DFT results

HCOOH* → HCO* + OH* on the Ru(0001) surface with 1.3 (Cp) nm⁻² preadsorbed, simulation cell of 1.59 nm² in the surface plane / r2SCAN+rVV10//rev-vdW-DF2 (remark: the same calculation in rev-vdW-DF2 missed its lab check on clean surfaces' barriers; the clean surface's cell may differ in width) / ΔE<sub>TS</sub> relative to the clean surface (gas-phase reference for both) -0.04 eV